Relaxed structures from a DFT study of Y on Ga's site at the threading edge (a-type) dislocation in GaN (P63mc)

They can include metastable forms and reference structures, such as a clean host or a free molecule. Learned potentials proposed many of the starting structures, and made any amorphous part.

The defect in the dipole's cell (Ga339N340Y, charge +2, net moment 2 μB), relaxed in r2SCAN:
680
Lattice="27.1054 0 -0.0001 1.511 27.6512 -0.0001 0 0 10.3674" pbc="T T T"
Ga 4.136 4.717 0.008
Ga 7.857 4.731 0.009
Ga 24.168 9.847 -0.001
Ga 27.196 10.048 0
Ga 11.892 10.122 -0.001
Ga 19.515 12.529 0.002
Ga 22.579 12.555 0.001
Ga 4.445 13.284 0
Ga 7.515 13.302 0
Ga 21.036 15.236 0.007
Ga 18.043 15.401 0.003
Ga 24.016 15.461 0.002
Ga 15.067 15.646 -0.001
Ga 12.073 15.854 -0.001
Ga 2.89 15.981 0
Ga 9.044 16.017 0
Ga 5.965 16.063 -0.001
Ga 19.638 18.055 0.018
Ga 22.416 18.098 0.019
Ga 16.71 18.393 0.009
Ga 25.33 18.478 0.006
Ga 13.687 18.593 0.002
Ga 1.269 18.686 0.001
Ga 10.616 18.743 0
Ga 4.374 18.798 -0.001
Ga 23.251 21.155 0.015
Ga 15.539 21.276 0.005
Ga 26.516 21.34 -0.001
Ga 24.605 23.935 0.003
Ga 14.111 24.076 0.002
Ga 19.352 26.482 0.002
Ga 15.926 26.671 0.002
Ga 12.545 26.839 -0.001
N 19.525 7.003 1.95
N 2.105 7.366 1.949
N 5.207 7.798 1.933
N 6.784 7.807 1.934
N 17.975 9.806 1.943
N 21.078 9.773 1.942
N 14.902 9.943 1.944
N 24.173 9.857 1.942
N 11.872 10.134 1.944
N 27.215 10.059 1.941
N 3.036 10.381 1.924
N 8.94 10.416 1.925
N 5.987 10.653 1.91
N 19.524 12.55 1.936
N 22.572 12.576 1.935
N 16.498 12.691 1.939
N 25.578 12.78 1.937
N 13.502 12.9 1.942
N 1.433 13.071 1.935
N 10.529 13.129 1.936
N 4.435 13.297 1.93
N 7.523 13.314 1.93
N 21.036 15.281 1.924
N 18.041 15.411 1.934
N 24.012 15.482 1.933
N 15.07 15.658 1.942
N 26.967 15.786 1.939
N 12.081 15.869 1.941
N 2.88 15.992 1.937
N 9.053 16.028 1.938
N 5.965 16.069 1.937
N 19.575 18.073 1.922
N 22.471 18.154 1.924
N 16.661 18.387 1.944
N 25.359 18.5 1.94
N 13.669 18.605 1.944
N 1.28 18.695 1.941
N 4.378 18.801 1.942
N 7.503 18.819 1.942
N 10.612 18.751 1.943
N 18.487 20.978 1.883
N 23.47 21.179 1.938
N 26.586 21.342 1.948
N 12.292 21.442 1.949
N 2.68 21.484 1.948
N 9.103 21.535 1.95
N 5.895 21.551 1.949
N 21.362 23.764 1.918
N 17.315 23.941 1.925
N 19.528 1.523 1.962
N 16.199 1.573 1.964
N 22.885 1.6 1.96
N 26.269 1.74 1.961
N 12.81 1.753 1.963
N 2.57 1.916 1.964
N 9.418 1.926 1.966
N 5.997 2.09 1.974
N 17.884 4.272 1.956
N 21.169 4.262 1.956
N 24.487 4.347 1.957
N 14.589 4.362 1.959
N 0.743 4.503 1.963
N 11.238 4.535 1.964
N 4.175 4.711 1.977
N 7.816 4.726 1.978
N 22.738 7.029 1.95
N 16.321 7.065 1.951
N 25.967 7.15 1.951
N 13.116 7.203 1.953
N 9.882 7.409 1.95
N 15.451 21.284 1.955
N 24.652 23.925 1.963
N 14.078 24.065 1.96
N 27.988 24.091 1.956
N 4.207 24.227 1.956
N 10.787 24.212 1.957
N 7.503 24.27 1.957
N 19.366 26.408 1.977
N 22.786 26.523 1.965
N 15.909 26.665 1.965
N 26.176 26.659 1.96
N 2.459 26.823 1.96
N 12.541 26.819 1.962
N 5.836 26.972 1.964
N 9.176 26.97 1.964
Y 19.272 22.964 2.448
Ga 19.867 19.883 2.512
Ga 22.12 19.988 2.51
Ga 17.858 0.652 2.587
Ga 21.225 0.713 2.592
Ga 14.462 0.841 2.594
Ga 24.607 0.842 2.59
Ga 0.899 1.006 2.592
Ga 11.081 1.004 2.593
Ga 4.312 1.17 2.591
Ga 7.681 1.169 2.591
Ga 16.224 3.427 2.589
Ga 19.522 3.377 2.588
Ga 22.844 3.439 2.59
Ga 12.882 3.587 2.592
Ga 26.194 3.573 2.591
Ga 2.485 3.748 2.6
Ga 9.503 3.76 2.6
Ga 5.998 3.959 2.606
Ga 17.909 6.115 2.589
Ga 21.137 6.104 2.589
Ga 14.688 6.206 2.589
Ga 24.38 6.183 2.589
Ga 0.53 6.334 2.592
Ga 11.452 6.37 2.592
Ga 3.798 6.514 2.605
Ga 8.196 6.532 2.605
Ga 19.519 8.84 2.591
Ga 16.4 8.905 2.592
Ga 22.651 8.864 2.591
Ga 13.322 9.047 2.594
Ga 25.759 8.983 2.594
Ga 1.697 9.192 2.6
Ga 10.292 9.242 2.6
Ga 4.604 9.574 2.607
Ga 7.382 9.589 2.607
Ga 17.975 11.635 2.592
Ga 21.056 11.598 2.592
Ga 24.131 11.686 2.592
Ga 14.94 11.785 2.592
Ga 27.148 11.902 2.591
Ga 11.941 11.987 2.591
Ga 3.002 12.209 2.594
Ga 8.971 12.245 2.594
Ga 5.985 12.42 2.598
Ga 19.507 14.361 2.592
Ga 22.576 14.386 2.592
Ga 16.488 14.519 2.591
Ga 25.577 14.611 2.589
Ga 13.51 14.746 2.59
Ga 1.433 14.903 2.59
Ga 10.522 14.964 2.59
Ga 4.442 15.105 2.593
Ga 7.502 15.124 2.593
Ga 21.043 17.067 2.584
Ga 18.039 17.221 2.591
Ga 24.007 17.299 2.588
Ga 15.098 17.497 2.593
Ga 26.936 17.62 2.591
Ga 12.098 17.707 2.59
Ga 2.859 17.815 2.591
Ga 5.947 17.892 2.59
Ga 9.043 17.853 2.59
Ga 16.909 20.202 2.595
Ga 25.09 20.315 2.588
Ga 13.822 20.438 2.586
Ga 1.124 20.518 2.585
Ga 4.308 20.628 2.586
Ga 7.497 20.648 2.587
Ga 10.674 20.581 2.587
Ga 23.029 22.986 2.588
Ga 15.685 23.12 2.586
Ga 26.369 23.167 2.586
Ga 2.581 23.314 2.586
Ga 12.398 23.275 2.588
Ga 5.867 23.383 2.587
Ga 9.132 23.369 2.587
Ga 21.149 25.601 2.587
Ga 17.539 25.733 2.592
Ga 24.523 25.758 2.588
Ga 14.184 25.898 2.589
Ga 27.909 25.922 2.588
Ga 4.177 26.065 2.588
Ga 7.506 26.11 2.588
Ga 10.828 26.051 2.589
N 19.524 3.392 4.549
N 22.839 3.45 4.55
N 17.913 6.12 4.542
N 21.132 6.111 4.542
N 14.708 6.208 4.542
N 24.357 6.186 4.541
N 0.457 6.328 4.541
N 11.527 6.36 4.542
N 3.571 6.494 4.527
N 8.428 6.511 4.528
N 19.516 8.836 4.535
N 16.4 8.896 4.535
N 22.646 8.86 4.535
N 13.336 9.032 4.535
N 25.746 8.971 4.533
N 1.665 9.17 4.534
N 10.326 9.216 4.535
N 4.54 9.539 4.509
N 7.449 9.553 4.51
N 17.965 11.621 4.53
N 21.056 11.588 4.53
N 24.141 11.671 4.53
N 14.933 11.771 4.533
N 27.157 11.884 4.531
N 11.935 11.967 4.535
N 3.002 12.195 4.524
N 8.973 12.23 4.525
N 5.985 12.374 4.514
N 19.496 14.338 4.523
N 22.588 14.364 4.522
N 16.486 14.514 4.53
N 25.586 14.599 4.528
N 13.508 14.733 4.535
N 1.439 14.891 4.529
N 10.515 14.95 4.531
N 4.448 15.084 4.526
N 7.494 15.102 4.526
N 21.037 17.004 4.5
N 18.076 17.231 4.521
N 23.984 17.293 4.52
N 15.136 17.502 4.539
N 26.915 17.613 4.534
N 12.11 17.698 4.537
N 2.851 17.806 4.533
N 9.042 17.843 4.534
N 5.943 17.884 4.533
N 24.932 20.308 4.548
N 13.89 20.438 4.546
N 28.178 20.52 4.543
N 4.291 20.632 4.541
N 10.693 20.582 4.543
N 7.497 20.651 4.541
N 2.565 23.329 4.549
N 5.864 23.398 4.547
N 9.139 23.382 4.548
N 17.853 0.688 4.553
N 21.212 0.709 4.558
N 14.47 0.849 4.557
N 24.6 0.861 4.554
N 0.898 1.035 4.555
N 11.082 1.027 4.557
N 4.318 1.206 4.561
N 7.676 1.203 4.562
N 16.22 3.446 4.55
N 12.887 3.6 4.553
N 26.188 3.592 4.551
N 2.479 3.77 4.562
N 9.509 3.779 4.563
N 5.998 4.027 4.579
N 20.231 19.849 4.565
N 21.8 19.875 4.553
N 17.123 20.239 4.562
N 22.896 22.964 4.572
N 15.77 23.123 4.564
N 26.321 23.173 4.554
N 12.426 23.286 4.553
N 21.058 25.58 4.569
N 17.6 25.73 4.564
N 24.492 25.763 4.555
N 14.201 25.915 4.555
N 27.898 25.944 4.553
N 4.177 26.092 4.554
N 7.506 26.132 4.553
N 10.83 26.074 4.555
N 19.222 22.938 4.702
Ga 4.881 7.72 5.098
Ga 7.113 7.733 5.099
Ga 16.192 1.605 5.18
Ga 19.527 1.551 5.179
Ga 22.876 1.613 5.182
Ga 12.818 1.765 5.183
Ga 26.261 1.761 5.182
Ga 2.563 1.935 5.183
Ga 9.426 1.941 5.184
Ga 5.998 2.114 5.182
Ga 17.885 4.286 5.179
Ga 21.166 4.279 5.178
Ga 14.595 4.376 5.178
Ga 24.474 4.359 5.178
Ga 0.717 4.511 5.177
Ga 11.264 4.537 5.178
Ga 4.127 4.728 5.187
Ga 7.866 4.741 5.188
Ga 19.523 7.006 5.179
Ga 22.722 7.033 5.178
Ga 16.334 7.066 5.178
Ga 25.914 7.149 5.178
Ga 13.168 7.201 5.177
Ga 1.947 7.355 5.184
Ga 10.043 7.396 5.184
Ga 17.972 9.796 5.182
Ga 21.073 9.764 5.182
Ga 24.165 9.848 5.183
Ga 14.909 9.933 5.181
Ga 27.192 10.049 5.183
Ga 11.896 10.123 5.183
Ga 3.007 10.383 5.181
Ga 8.972 10.418 5.181
Ga 5.989 10.585 5.171
Ga 19.515 12.529 5.184
Ga 22.578 12.556 5.184
Ga 16.491 12.679 5.182
Ga 25.585 12.766 5.181
Ga 13.497 12.885 5.182
Ga 1.439 13.063 5.181
Ga 10.526 13.121 5.182
Ga 4.447 13.274 5.182
Ga 7.514 13.292 5.183
Ga 21.034 15.239 5.182
Ga 18.045 15.403 5.182
Ga 24.014 15.464 5.18
Ga 15.07 15.649 5.184
Ga 26.976 15.77 5.182
Ga 12.074 15.856 5.183
Ga 2.89 15.978 5.183
Ga 9.043 16.014 5.183
Ga 5.965 16.059 5.183
Ga 19.638 18.075 5.171
Ga 22.409 18.114 5.167
Ga 16.718 18.401 5.187
Ga 25.326 18.481 5.185
Ga 13.689 18.596 5.185
Ga 1.268 18.686 5.184
Ga 10.616 18.742 5.184
Ga 4.374 18.797 5.183
Ga 7.502 18.815 5.183
Ga 18.841 21.111 5.219
Ga 23.214 21.143 5.172
Ga 15.556 21.282 5.174
Ga 26.508 21.339 5.175
Ga 12.326 21.442 5.182
Ga 2.657 21.49 5.18
Ga 9.111 21.539 5.181
Ga 5.89 21.557 5.18
Ga 21.056 23.71 5.234
Ga 17.519 23.89 5.221
Ga 24.578 23.926 5.186
Ga 14.128 24.074 5.183
Ga 27.968 24.107 5.182
Ga 4.204 24.244 5.18
Ga 10.8 24.224 5.182
Ga 7.505 24.282 5.181
Ga 19.351 26.487 5.175
Ga 22.748 26.508 5.183
Ga 15.931 26.659 5.185
Ga 26.162 26.676 5.183
Ga 2.455 26.847 5.182
Ga 12.548 26.836 5.183
Ga 5.839 26.992 5.181
Ga 9.175 26.988 5.181
N 19.527 1.526 7.145
N 16.197 1.578 7.147
N 22.872 1.581 7.145
N 12.817 1.742 7.147
N 26.263 1.733 7.145
N 17.884 4.271 7.14
N 21.169 4.261 7.14
N 24.483 4.34 7.141
N 14.587 4.363 7.143
N 0.74 4.499 7.146
N 11.241 4.53 7.147
N 19.525 7.002 7.134
N 22.738 7.027 7.134
N 16.321 7.065 7.135
N 25.965 7.147 7.136
N 13.116 7.204 7.138
N 2.105 7.363 7.143
N 9.882 7.406 7.144
N 5.213 7.799 7.149
N 17.975 9.805 7.127
N 21.078 9.771 7.126
N 14.902 9.944 7.129
N 24.173 9.855 7.126
N 11.873 10.136 7.129
N 27.214 10.057 7.126
N 3.036 10.381 7.111
N 8.941 10.417 7.112
N 5.987 10.657 7.088
N 19.522 12.546 7.119
N 22.572 12.572 7.118
N 16.5 12.694 7.123
N 25.577 12.779 7.121
N 13.505 12.905 7.126
N 1.431 13.072 7.12
N 10.531 13.131 7.121
N 4.434 13.299 7.112
N 7.525 13.317 7.113
N 21.033 15.267 7.104
N 18.047 15.416 7.116
N 24.01 15.476 7.114
N 15.081 15.672 7.127
N 26.964 15.787 7.123
N 12.085 15.873 7.124
N 2.878 15.994 7.12
N 9.055 16.03 7.121
N 5.965 16.071 7.121
N 19.586 18.074 7.096
N 22.455 18.114 7.095
N 16.696 18.422 7.125
N 25.346 18.5 7.124
N 13.682 18.612 7.127
N 1.275 18.697 7.124
N 4.376 18.802 7.126
N 7.505 18.82 7.126
N 10.619 18.753 7.127
N 23.405 21.159 7.117
N 15.489 21.291 7.126
N 26.569 21.344 7.128
N 12.311 21.442 7.134
N 2.674 21.484 7.132
N 9.109 21.535 7.134
N 5.895 21.55 7.133
N 24.58 23.901 7.148
N 14.124 24.059 7.143
N 27.969 24.085 7.141
N 4.203 24.225 7.14
N 10.801 24.209 7.142
N 7.506 24.268 7.141
N 19.357 26.451 7.148
N 15.937 26.631 7.148
N 26.157 26.643 7.146
N 2.453 26.819 7.144
N 12.551 26.812 7.147
N 5.835 26.97 7.148
N 9.179 26.968 7.148
N 2.568 1.915 7.15
N 9.421 1.924 7.151
N 5.998 2.088 7.158
N 4.175 4.712 7.159
N 7.817 4.727 7.16
N 6.778 7.808 7.15
N 18.642 21.13 7.169
N 21.06 23.641 7.21
N 17.508 23.87 7.192
N 22.737 26.469 7.15
Ga 17.856 0.668 7.774
Ga 21.208 0.684 7.769
Ga 14.472 0.823 7.773
Ga 24.599 0.832 7.773
Ga 0.897 1.004 7.775
Ga 11.084 1 7.776
Ga 4.312 1.169 7.774
Ga 7.682 1.168 7.774
Ga 16.221 3.429 7.773
Ga 19.524 3.377 7.772
Ga 22.839 3.429 7.772
Ga 12.883 3.582 7.774
Ga 26.193 3.568 7.774
Ga 2.487 3.751 7.778
Ga 9.501 3.763 7.778
Ga 5.998 3.96 7.78
Ga 17.909 6.114 7.773
Ga 21.137 6.103 7.772
Ga 14.686 6.206 7.773
Ga 24.379 6.178 7.772
Ga 0.533 6.331 7.769
Ga 11.45 6.368 7.769
Ga 3.826 6.529 7.771
Ga 8.169 6.546 7.772
Ga 19.519 8.839 7.775
Ga 16.399 8.905 7.776
Ga 22.651 8.863 7.775
Ga 13.322 9.047 7.776
Ga 25.759 8.98 7.777
Ga 1.699 9.189 7.778
Ga 10.291 9.24 7.778
Ga 4.609 9.56 7.76
Ga 7.377 9.574 7.76
Ga 17.974 11.633 7.776
Ga 21.056 11.595 7.776
Ga 24.132 11.683 7.776
Ga 14.941 11.787 7.775
Ga 27.149 11.9 7.774
Ga 11.943 11.99 7.774
Ga 3.003 12.208 7.772
Ga 8.971 12.245 7.772
Ga 5.985 12.42 7.772
Ga 19.504 14.352 7.777
Ga 22.576 14.378 7.776
Ga 16.491 14.522 7.774
Ga 25.578 14.607 7.773
Ga 13.517 14.754 7.773
Ga 1.432 14.904 7.773
Ga 10.525 14.966 7.773
Ga 4.441 15.107 7.775
Ga 7.503 15.125 7.775
Ga 21.034 17.034 7.774
Ga 18.039 17.219 7.776
Ga 24.015 17.28 7.775
Ga 15.118 17.516 7.774
Ga 26.933 17.621 7.774
Ga 12.107 17.711 7.773
Ga 2.856 17.817 7.773
Ga 5.948 17.894 7.773
Ga 9.047 17.855 7.773
Ga 19.82 19.821 7.77
Ga 22.226 19.869 7.763
Ga 16.952 20.246 7.767
Ga 25.088 20.317 7.769
Ga 13.846 20.444 7.768
Ga 28.223 20.52 7.768
Ga 4.306 20.629 7.769
Ga 7.5 20.649 7.77
Ga 10.684 20.583 7.77
Ga 19.167 22.93 7.83
Ga 22.938 22.953 7.769
Ga 15.737 23.113 7.769
Ga 26.34 23.165 7.766
Ga 2.573 23.313 7.769
Ga 12.42 23.274 7.769
Ga 5.867 23.383 7.77
Ga 9.139 23.369 7.77
Ga 21.051 25.57 7.768
Ga 17.596 25.723 7.774
Ga 24.494 25.741 7.771
Ga 14.199 25.893 7.774
Ga 27.901 25.918 7.772
Ga 10.834 26.049 7.773
Ga 4.175 26.063 7.772
Ga 7.507 26.109 7.772
N 17.853 0.687 9.744
N 21.216 0.718 9.735
N 14.468 0.855 9.736
N 24.602 0.865 9.735
N 0.9 1.039 9.738
N 11.081 1.031 9.74
N 4.318 1.208 9.744
N 7.675 1.205 9.745
N 16.219 3.447 9.734
N 19.524 3.394 9.734
N 22.841 3.454 9.732
N 12.884 3.603 9.735
N 26.191 3.594 9.734
N 2.485 3.779 9.744
N 9.503 3.788 9.745
N 17.911 6.121 9.726
N 21.133 6.112 9.726
N 14.703 6.209 9.726
N 24.361 6.188 9.724
N 0.469 6.326 9.721
N 11.515 6.358 9.722
N 3.63 6.503 9.716
N 8.367 6.52 9.716
N 19.516 8.836 9.719
N 16.399 8.897 9.719
N 22.648 8.861 9.718
N 13.331 9.031 9.719
N 25.751 8.971 9.717
N 1.678 9.169 9.716
N 10.314 9.216 9.718
N 4.561 9.558 9.686
N 7.429 9.574 9.687
N 17.965 11.621 9.714
N 21.056 11.588 9.714
N 24.143 11.671 9.713
N 14.931 11.77 9.716
N 27.16 11.882 9.715
N 11.931 11.965 9.718
N 3.007 12.195 9.705
N 8.968 12.231 9.706
N 5.985 12.392 9.693
N 19.497 14.34 9.707
N 22.588 14.364 9.706
N 16.486 14.513 9.712
N 25.587 14.598 9.711
N 13.506 14.731 9.717
N 1.441 14.89 9.712
N 10.513 14.949 9.714
N 4.447 15.09 9.709
N 7.495 15.107 9.709
N 21.041 17.005 9.688
N 18.077 17.232 9.703
N 23.985 17.292 9.702
N 15.134 17.499 9.718
N 26.916 17.612 9.716
N 12.108 17.696 9.719
N 2.851 17.808 9.716
N 9.042 17.844 9.717
N 5.943 17.886 9.716
N 20.235 19.838 9.709
N 21.817 19.875 9.71
N 17.091 20.225 9.71
N 24.937 20.306 9.723
N 13.885 20.436 9.728
N 28.179 20.52 9.725
N 4.292 20.633 9.724
N 10.691 20.582 9.725
N 7.496 20.652 9.724
N 22.934 22.957 9.724
N 15.738 23.11 9.728
N 26.328 23.172 9.732
N 2.567 23.33 9.731
N 12.42 23.286 9.732
N 5.864 23.399 9.73
N 9.137 23.382 9.731
N 21.066 25.611 9.736
N 17.597 25.753 9.736
N 24.495 25.768 9.738
N 14.199 25.917 9.74
N 27.9 25.946 9.735
N 4.178 26.093 9.737
N 7.506 26.133 9.736
N 10.829 26.076 9.738
N 5.998 4.03 9.759
N 19.208 22.935 9.847
Ga 16.192 1.605 10.364
Ga 19.528 1.553 10.364
Ga 22.879 1.62 10.363
Ga 12.816 1.769 10.365
Ga 26.262 1.763 10.365
Ga 2.565 1.938 10.365
Ga 9.424 1.944 10.366
Ga 5.998 2.112 10.365
Ga 17.884 4.287 10.362
Ga 21.167 4.28 10.362
Ga 14.594 4.377 10.362
Ga 24.476 4.361 10.362
Ga 0.719 4.509 10.363
Ga 11.262 4.536 10.363
Ga 19.523 7.007 10.362
Ga 22.724 7.033 10.362
Ga 16.332 7.066 10.362
Ga 25.919 7.149 10.361
Ga 13.163 7.201 10.361
Ga 1.947 7.354 10.363
Ga 10.043 7.395 10.363
Ga 4.797 7.807 10.354
Ga 7.197 7.822 10.355
Ga 17.971 9.796 10.366
Ga 21.074 9.764 10.366
Ga 14.906 9.932 10.365
Ga 3.004 10.393 10.366
Ga 8.976 10.428 10.366
Ga 5.989 10.625 10.365
Ga 16.49 12.678 10.366
Ga 25.587 12.765 10.366
Ga 13.495 12.884 10.365
Ga 1.44 13.063 10.364
Ga 10.525 13.121 10.365
Ga 26.977 15.769 10.366
Ga 7.502 18.816 10.366
Ga 18.774 21.072 10.352
Ga 12.321 21.442 10.365
Ga 2.659 21.491 10.364
Ga 9.11 21.539 10.364
Ga 5.89 21.557 10.364
Ga 21.195 23.76 10.352
Ga 17.435 23.921 10.357
Ga 27.974 24.109 10.365
Ga 4.206 24.245 10.364
Ga 10.795 24.225 10.365
Ga 7.504 24.283 10.364
Ga 22.759 26.528 10.364
Ga 26.167 26.682 10.366
Ga 2.457 26.85 10.365
Ga 5.84 26.993 10.365
Ga 9.174 26.989 10.365
